Calculated properties

Fm-3m LaMg3(111) on P42/mnm MgF2(101), fit 2 / r2SCAN+rVV10 (remark: this method failed a lab check: work of separation) / work per unit area to separate the interface into two free surfaces 0.872 J m-2
CdZnTe2(100) [P-4m2] [zincblende (110)] grown on BP(110) [F-43m] / r2SCAN+rVV10 / work per unit area to separate the interface into two free surfaces 0.901 J m-2 / closest atomic contact across the interface 2.34 angstrom / interface dipole -0.796 eV